Computed values

FeCo4Ga in C2/m, #12 | DFT (r2SCAN) | crystallographic density Dx: 8.71 g cm⁻³ | E_hull (compound itself excluded from the hull): 53 meV per atom | cohesive energy: 4.50 eV/atom | DOS at the Fermi level: 0.68 per eV per atom
MgAl2SiN4 in Pmn21, #31 | DFT (r2SCAN) | crystallographic density Dx: 3.22 g cm⁻³ | E_hull (compound itself excluded from the hull): 4 meV per atom | cohesive energy: 5.59 eV/atom
Y3O4Br in Cmcm, #63 | DFT (r2SCAN) | crystallographic density Dx: 4.93 g cm⁻³ | E_hull (compound itself excluded from the hull): 0 meV per atom | cohesive energy: 6.76 eV/atom
Mg2Si2As3P in C2 | DFT (r2SCAN) | crystallographic density Dx: 3.29 g cm⁻³ | E_hull (compound itself excluded from the hull): 2 meV per atom | cohesive energy: 3.54 eV/atom
Hf2TlC MAX phase | DFT (r2SCAN) | crystallographic density Dx: 13.41 g cm⁻³ | E_hull (compound itself excluded from the hull): -41 meV per atom | cohesive energy: 6.33 eV/atom | DOS at the Fermi level: 0.23 per eV per atom; vs experiment: density 13.65 g/cm³ (M2AX (211 MAX phase), theoretical density from lattice parameters)
Sr3AsP in P21/c, #14 | DFT (r2SCAN) | crystallographic density Dx: 3.83 g cm⁻³ | E_hull (compound itself excluded from the hull): 27 meV per atom | cohesive energy: 3.60 eV/atom
Ba2Ir5B4 in Fmmm, #69 | DFT (r2SCAN) | crystallographic density Dx: 12.71 g cm⁻³ | E_hull (compound itself excluded from the hull): 11 meV per atom | cohesive energy: 6.40 eV/atom | DOS at the Fermi level: 0.36 per eV per atom
Ag2HfTe3 in C2/m, #12 | r2SCAN+rVV10 | crystallographic density Dx: 7.82 g cm⁻³ | E_hull (compound itself excluded from the hull): 23 meV per atom | cohesive energy: 3.93 eV/atom
GaSiTe3 in P-31m, #162 | r2SCAN+rVV10 | crystallographic density Dx: 5.47 g cm⁻³ | E_hull (compound itself excluded from the hull): 51 meV per atom | cohesive energy: 3.26 eV/atom
Nd2Pd3Pb5 in Cmc21 | DFT (r2SCAN) | crystallographic density Dx: 11.12 g cm⁻³ | E_hull (compound itself excluded from the hull): 1 meV per atom | DOS at the Fermi level: 0.52 per eV per atom
YCrO4F in C2/m | r2SCAN+U | crystallographic density Dx: 3.56 g cm⁻³ | E_hull (compound itself excluded from the hull): 4 meV per atom
CaSn2O4 in Imma, #74 | DFT (r2SCAN) | crystallographic density Dx: 5.27 g cm⁻³ | E_hull (compound itself excluded from the hull): 119 meV per atom | cohesive energy: 4.92 eV/atom
Lu3Mg2CrS8 in R-3m | DFT (r2SCAN) | crystallographic density Dx: 4.69 g cm⁻³ | E_hull (compound itself excluded from the hull): 38 meV per atom | cohesive energy: 5.00 eV/atom
Cd4TeS3 in I-42m | r2SCAN+rVV10 | crystallographic density Dx: 5.15 g cm⁻³ | E_hull (compound itself excluded from the hull): 23 meV per atom | cohesive energy: 2.83 eV/atom
3R-NbSe2 in R3m | rev-vdW-DF2 | crystallographic density Dx: 6.36 g cm⁻³ | E_hull (compound itself excluded from the hull): 5 meV per atom | DOS at the Fermi level: 0.96 per eV per atom; vs experiment: NbSe2 (2H, P63/mmc): density 6.3 g/cm³
V2P in Pnma | DFT (r2SCAN) | crystallographic density Dx: 5.86 g cm⁻³ | E_hull (compound itself excluded from the hull): -9 meV per atom | cohesive energy: 5.10 eV/atom | DOS at the Fermi level: 0.65 per eV per atom